{"formula": "LaCrAs2 (lanthanum chromium arsenide)", "sg": "R-3m", "xc": "GAM", "remark": "doubtful: it includes the strain energy of another functional's geometry", "formation energy per atom [eV per atom]": -0.39}
{"formula": "Co3Cu4Al intermetallic", "sg": "P3m1", "xc": "r²SCAN", "formation energy per atom [eV per atom]": 0.06}
{"formula": "Bi3InS6 (bismuth indium sulfide)", "sg": "P21/m", "xc": "MACE-MPA-0+D3(BJ) (machine-learned potential)", "formation energy per atom [eV per atom]": -0.53}
{"formula": "FrCsAu6Se4 (francium cesium gold selenide)", "sg": "C2/m", "xc": "GAM", "formation energy per atom [eV per atom]": -0.47}
{"formula": "Ba2Ca4AlPb intermetallic", "sg": "P-1", "xc": "PET-OMat-S (machine-learned potential)", "formation energy per atom [eV per atom]": -0.24}
{"formula": "Ba3Zn11 intermetallic", "sg": "Immm", "xc": "SG4", "formation energy per atom [eV per atom]": -0.11}
{"formula": "Cu1 Ge1 Mn2 O6", "sg": "R3", "xc": "PBEsol", "formation energy per atom [eV per atom]": -1.47}
{"formula": "Mg4Pd5Bi4 intermetallic", "sg": "R3m", "xc": "HSE06", "formation energy per atom [eV per atom]": -0.63}
{"formula": "V2WRh", "sg": "P4/mmm", "xc": "rVV10", "remark": "doubtful: it includes the strain energy of another functional's geometry", "formation energy per atom [eV per atom]": -0.16}
{"formula": "Ba3La2Y2O9", "sg": "R3", "xc": "SCAN", "remark": "doubtful: it includes the strain energy of another functional's geometry", "formation energy per atom [eV per atom]": -3.49}
{"formula": "Ti2SiAsTe2", "sg": "P-4m2", "case": "sheet, 1 layer", "xc": "r2SCAN-L", "remark": "doubtful: it includes the strain energy of another functional's geometry", "formation energy per atom [eV per atom]": -0.63}
{"formula": "monoclinic gallia", "xc": "SevenNet-0 (machine-learned potential)", "formation energy per atom [eV per atom]": -1.89, "experiment": "formation enthalpy = -1089.1 kJ/mol (monoclinic, 298 K)"}